Calculated properties

Li5Fe3O8 (P1) was studied in r²SCAN+U, where its mean atomic volume equals 8.7 Å³ per atom.

Rb3Mn2F9 (C2) was studied in r²SCAN+U+rVV10, where its mean atomic volume equals 15.8 Å³ per atom.

LaAsOSe2 (P2_1/m) was studied in r²SCAN, where its mean atomic volume equals 23.6 Å³ per atom.

Within GGA-PBE, SrHfCl6 (Fddd) is found to have a mean atomic volume of 34.8 Å³ per atom.